Calculations on monoclinic MgCd2SeSTe (space group Cm) with vdW-DF-cx (remark: doubtful: it includes the strain energy of another functional's geometry) yield an E_mix (ref. MgCd2S2Te and MgCd2Se2Te, both Imm2) of 1.096 meV/atom.